{"formula": "Mn3CoSi4", "sg": "R3", "xc": "DFT (r2SCAN)", "bulk elastic modulus [GPa]": 186}
{"formula": "InP(110) [F4̄3m]/LaSF(001) [P4/nmm] heterointerface", "xc": "r2SCAN+rVV10 with HSE06 band edges", "VBO (InP − LaSF) [eV]": 1.69, "CBO (InP − LaSF) [eV]": 0.720}
{"formula": "SrCl₂(111) [Fm3̄m]/InP(100) [F4̄3m] heterointerface, lattice match 4", "xc": "r2SCAN+rVV10 with HSE06 band edges", "VBO (SrCl₂ − InP) [eV]": -3.12, "CBO (SrCl₂ − InP) [eV]": 2.14}
{"formula": "I4/m Ti5Se4(100) on Fm-3m Rh(111)", "xc": "r2SCAN+rVV10", "separation work [J/m²]": 2.35, "shortest distance across the interface [Å]": 2.22, "contact potential [eV]": -1.70}
{"formula": "CsICl₂(011̄2) [R3̄m] on Cu₂HgSiTe₄(103) [I4̄2m]", "xc": "r2SCAN+rVV10", "separation work [J/m²]": 0.546, "shortest distance across the interface [Å]": 2.09, "interface dipole [eV]": 0.0853}
{"formula": "NdPdBi(110) [F4̄3m]/Si(111) [Fd3̄m] heterointerface, lattice match 2", "xc": "r2SCAN+rVV10 with HSE06 band edges", "remark": "4f levels left out", "VBO (NdPdBi − Si) [eV]": 0.735, "CBO (NdPdBi − Si) [eV]": -0.167}
{"formula": "Ba(110) on Sc2O3(110) (bixbyite structure)", "xc": "r2SCAN+rVV10", "remark": "this method failed a lab check: a work of adhesion's change between two substrates", "ideal work of separation (W_sep) [J/m²]": 0.950, "work of adhesion (capped at twice the metal surface energy) [J/m²]": 0.798, "equilibrium contact angle [deg]": 0}
{"formula": "Im-3m Mo(100) on I41/a HfGeO4(001)", "xc": "r2SCAN+rVV10", "remark": "this method failed a lab check: work of separation", "separation work [J/m²]": 2.51}
{"formula": "W(110) [Im3̄m] on Gd₂Sn₂O₇(110) [Fd3̄m]", "xc": "r2SCAN+rVV10", "shortest distance across the interface [Å]": 1.84, "interface dipole [eV]": 2.06}
{"formula": "AgBr(100) [Fm3̄m]/Zn₂SnO₄(010) [Imma] [spinel (110)] heterointerface, lattice match 2", "xc": "r2SCAN+rVV10 with HSE06 band edges", "VBO (AgBr − Zn₂SnO₄) [eV]": 1.25, "CBO (AgBr − Zn₂SnO₄) [eV]": 0.382}
{"formula": "BaTe₃ (barium tritelluride)", "sg": "P4̄2₁m", "xc": "HSE06 with spin-orbit coupling where it matters, at 300 K", "electron density-of-states effective mass (HSE06) [m_0]": 0.95}
{"formula": "NiSb₂(010) [Pnnm] on MoN(112̄0) [P6₃mc], lattice match 3", "xc": "r2SCAN+rVV10", "separation work [J/m²]": 1.75, "shortest distance across the interface [Å]": 2.68, "contact potential [eV]": 0.822}
{"formula": "BeSiN₂(010) [Pna2₁] on MgSb₂O₆(101) [P4₂/mnm]", "xc": "r2SCAN+rVV10", "separation work [J/m²]": 2.30, "shortest distance across the interface [Å]": 1.61, "interface dipole [eV]": -0.307}
{"formula": "GaP(110) [F4̄3m]/Sc₂Si₂O₇(110) [C2/m] heterointerface", "xc": "r2SCAN+rVV10 with HSE06 band edges", "VBO (GaP − Sc₂Si₂O₇) [eV]": 3.73, "CBO (GaP − Sc₂Si₂O₇) [eV]": -0.440}
{"formula": "WTeSe/PtSeTe heterobilayer", "xc": "r2SCAN+rVV10 with HSE06 band edges", "remark": "this method failed a lab check: barrier for holes", "VBO (PtSeTe − WTeSe) [eV]": 0.523}
{"formula": "Pnma SnSe(100) on P42/mnm SnO2(101), fit 3", "xc": "r2SCAN+rVV10", "separation work [J/m²]": 0.923, "shortest distance across the interface [Å]": 2.15, "interface dipole [eV]": -1.35}
{"formula": "δ-hafnium(III) nitride", "xc": "r2SCAN, for its lowest face", "E_surf [J/m²]": 1.67, "work function [eV]": 2.11, "experiment": "work function 3.7 eV"}
{"formula": "Pmc21 ScAlN2(110) [wurtzite (10-10)] on P4/nmm LaSF(001)", "xc": "r2SCAN+rVV10", "separation work [J/m²]": 0.979, "shortest distance across the interface [Å]": 2.42, "interface dipole [eV]": -1.45}
{"formula": "Rb₃AuO(110) [Pm3̄m]/BiO₂(100) [C2/c] heterointerface", "xc": "r2SCAN+rVV10 with HSE06 band edges", "VBO (Rb₃AuO − BiO₂) [eV]": 1.68, "CBO (Rb₃AuO − BiO₂) [eV]": 0.342}
{"formula": "SrO(100) [Fm3̄m] on Ba₄As₂O(001) [I4/mmm]", "xc": "r2SCAN+rVV10", "separation work [J/m²]": 0.526, "shortest distance across the interface [Å]": 2.70, "interface dipole [eV]": -0.767}
{"formula": "Ru₃Ir on an amorphous ZrO₂ substrate", "xc": "DFT (r2SCAN)", "remark": "a learned potential made the glass; this method failed a lab check: effective work function on HfO₂", "Φm,eff [eV]": 4.59}
{"formula": "Fm-3m Au(111) on Pnma SrTa2O6(100)", "xc": "r2SCAN+rVV10", "shortest distance across the interface [Å]": 2.43, "interface dipole [eV]": 1.10}
{"formula": "Pm-3m ZrIr3(100) on Fm-3m Cu(100)", "xc": "r2SCAN+rVV10", "separation work [J/m²]": 4.02, "shortest distance across the interface [Å]": 2.42, "contact potential [eV]": 0.538}
{"formula": "P4/mbm Ta3B2(100) on Fm-3m Li2Te(110)", "xc": "r2SCAN+rVV10", "shortest distance across the interface [Å]": 2.27, "interface dipole [eV]": 0.802}